Simulation summary

MgSiN<sub>2</sub> (space group P3m1), in the unit cell of MgGeN<sub>2</sub>
functional: GGA-PBEsol
average nearest-neighbor distance: 1.829 Å
Si-site bond distance averaged over the first neighbor shell: 1.666 Å

beta-AlNi, biaxially strained by +1.6% in the (111) plane, cell otherwise fixed
functional: GGA-PBEsol
average nearest-neighbor distance: 2.479 Å
shortest Al nearest-neighbour distance: 2.479 Å
longest center-to-vertex distance in the Al coordination polyhedron: 2.514 Å

hexagonal-diamond Ge, biaxially strained by +2.4% in the (0001) plane, cell otherwise fixed
functional: GGA-PBEsol
average nearest-neighbor distance: 2.495 Å
shortest Ge nearest-neighbour distance: 2.495 Å
longest center-to-vertex distance in the Ge coordination polyhedron: 2.503 Å

Fe<sub>2</sub>O<sub>3</sub> (space group R-3c), biaxially strained by +1.6% in the (0001) plane, cell otherwise fixed
functional: GGA-PBEsol
remark: doubtful: the run may have ended in a false, metastable or unconverged electronic or spin state
average nearest-neighbor distance: 1.903 Å
shortest O nearest-neighbour distance: 1.903 Å
longest center-to-vertex distance in the O coordination polyhedron: 1.966 Å

ordered Ta<sub>0.5</sub>Nb<sub>0.5</sub>C (space group P-6m2), in the unit cell of TaNbN<sub>2</sub>
functional: GGA-PBE
average nearest-neighbor distance: 2.235 Å
average C-site bond length (6 nearest neighbors): 2.237 Å

ZrHfSnSrO<sub>6</sub> (space group R3m), biaxially strained by -1.5% in the (0001) plane, cell otherwise fixed
functional: GGA-PBE
average nearest-neighbor distance: 2.115 Å
shortest Hf nearest-neighbour distance: 1.992 Å
longest center-to-vertex distance in the Hf coordination polyhedron: 2.169 Å

Zn<sub>2</sub>CdMgO<sub>4</sub> (space group Amm2), uniaxial strain ∥ [010]: +1.5%, transverse dimensions constant
functional: GGA-PBE
average nearest-neighbor distance: 2.022 Å
shortest Cd nearest-neighbour distance: 2.156 Å
longest center-to-vertex distance in the Cd coordination polyhedron: 2.260 Å

Ga<sub>3</sub>In<sub>2</sub>AlAs<sub>6</sub> (space group Cm), shear strain of +2.4% between the [001] and [010] directions
functional: GGA-PBEsol
average nearest-neighbor distance: 2.473 Å
shortest As nearest-neighbour distance: 2.419 Å
longest center-to-vertex distance in the As coordination polyhedron: 2.618 Å

In<sub>2</sub>BeP<sub>2</sub>S (space group P-6m2), in the unit cell of BeLu<sub>2</sub>P<sub>2</sub>S
functional: r²SCAN
average nearest-neighbor distance: 2.376 Å
average In-site bond length (6 nearest neighbors): 2.786 Å

Y3Sc2AlN6 (space group P3m1), +2.4% uniaxial strain along [11-20], other dimensions held
functional: GGA-PBE
average nearest-neighbor distance: 2.302 Å
shortest Sc nearest-neighbour distance: 2.301 Å
longest center-to-vertex distance in the Sc coordination polyhedron: 2.334 Å

W2Mo5CrN8 (space group Pm), -3% uniaxial strain along [010], other dimensions held
functional: GGA-PBEsol
average nearest-neighbor distance: 2.108 Å
shortest Mo nearest-neighbour distance: 2.088 Å
longest center-to-vertex distance in the Mo coordination polyhedron: 2.193 Å

ordered AlP<sub>0.5</sub>As<sub>0.5</sub> (space group P-4m2), shear strain of +4.5% between the [001] and [110] directions
functional: GGA-PBE
average nearest-neighbor distance: 2.410 Å
shortest As nearest-neighbour distance: 2.448 Å
longest center-to-vertex distance in the As coordination polyhedron: 2.480 Å